First-principles data

- Br₂S₂Zr (#12), +1% (001) biaxial strain: r²SCAN+D3(BJ)-ATM energy relative to the unstrained cell 1.390 meV/atom, mean in-plane stress, positive in tension 0.827 GPa
- Ca₅O₆Sr (#12), -0.5% (001) biaxial strain: SevenNet-0 (machine-learned potential) energy relative to the unstrained cell 0.477 meV/atom, mean in-plane stress, positive in tension -1.043 GPa
- AsB₂Sb (#160), +2.4% (0001) biaxial strain: WC energy relative to the unstrained cell 16.36 meV/atom, mean in-plane stress, positive in tension 6.459 GPa
- AuCdNiSr (#160), +3% (11-20) biaxial strain: r2SCAN (remark: doubtful) energy relative to the unstrained cell 7.786 meV/atom
- Al₅C₃N (#186), -2% (0001) biaxial strain: r2SCAN energy relative to the unstrained cell 13.48 meV/atom, mean in-plane stress, positive in tension -9.958 GPa
- BaHfO₈P₂ (#164), -1.5% (0001) biaxial strain: r2SCAN energy relative to the unstrained cell 5.052 meV/atom, mean in-plane stress, positive in tension -3.636 GPa
- VRu2 (Immm), +0.8% biaxial strain in the (100) plane: MACE-MPA-0 (machine-learned potential) energy relative to the unstrained cell 2.579 meV/atom, mean in-plane stress, positive in tension 3.677 GPa
- aluminum nitride (#216), -3% strain applied along the [110] axis: TM energy relative to the unstrained cell 10.05 meV/atom, uniaxial stress, positive in tension -10.42 GPa
- Br₂Cl₄Cs₂Hf (#12), +2% (100) biaxial strain: optB88-vdW energy relative to the unstrained cell 2.461 meV/atom, mean in-plane stress, positive in tension 0.583 GPa
- orthorhombic zinc germanium nitride, uniaxial strain ∥ [100]: +2%, transverse dimensions constant: PET-MAD-S 1.6 (machine-learned potential) energy relative to the unstrained cell 4.542 meV/atom, uniaxial stress, positive in tension 6.326 GPa
- Cd₂P₃SbSn₂ (#5), +1.5% (010) biaxial strain: PBEsol energy relative to the unstrained cell 2.672 meV/atom, mean in-plane stress, positive in tension 1.038 GPa
- SnBr2 (C2/m), +1.5% uniaxial strain along [100]: rVV10 energy relative to the unstrained cell 0.191 meV/atom, uniaxial stress, positive in tension 0.133 GPa
- O₆Pd₂Zr (#162), +0.5% strain applied along the [1-100] axis: r2SCAN energy relative to the unstrained cell 0.193 meV/atom, uniaxial stress, positive in tension 1.097 GPa
- 9R-barium ruthenate, -0.8% strain applied along the [0001] axis: HSE12s+SOC energy relative to the unstrained cell 0.627 meV/atom, uniaxial stress, positive in tension -1.812 GPa
- HfCu2 (P6/mmm), +2.25% biaxial strain in the (0001) plane: HSEsol (remark: doubtful) energy relative to the unstrained cell 14.31 meV/atom
- AlGaTe3 (Cc), +1% biaxial strain in the (100) plane: PBEsol energy relative to the unstrained cell 1.157 meV/atom, mean in-plane stress, positive in tension 0.574 GPa
- As₄Ga₂In₃Sb (#160), -1% (0001) biaxial strain: MACE-MPA-0 (machine-learned potential) energy relative to the unstrained cell 1.658 meV/atom, mean in-plane stress, positive in tension -0.934 GPa
- antiperovskite OSnSr₃ (#221), -0.8% strain applied along the [001] axis: r2SCAN energy relative to the unstrained cell 0.457 meV/atom, uniaxial stress, positive in tension -0.658 GPa
- BeO (F-43m), +1.5% biaxial strain in the (001) plane: r2SCAN energy relative to the unstrained cell 3.263 meV/atom, mean in-plane stress, positive in tension 5.348 GPa
- CGe₄Sn (#119), +0.75% (001) biaxial strain: r2SCAN energy relative to the unstrained cell 0.890 meV/atom, mean in-plane stress, positive in tension 1.008 GPa
- AlBiLiO₆Sc (#146), uniaxial strain ∥ [1-100]: +3%, transverse dimensions constant: PET-OMat-S (machine-learned potential) energy relative to the unstrained cell 6.828 meV/atom, uniaxial stress, positive in tension 6.239 GPa
- Be2ZnSe3 (Cc), +3.6% biaxial strain in the (001) plane: r2SCAN energy relative to the unstrained cell 24.34 meV/atom, mean in-plane stress, positive in tension 5.379 GPa
- CsKNaSb (#164), -1.5% strain applied along the [11-20] axis: PET-OMat-S (machine-learned potential) energy relative to the unstrained cell 0.597 meV/atom, uniaxial stress, positive in tension -0.301 GPa
- CaCuTeF (P4/nmm), +1.5% biaxial strain in the (001) plane: LDA energy relative to the unstrained cell 2.385 meV/atom, mean in-plane stress, positive in tension 1.391 GPa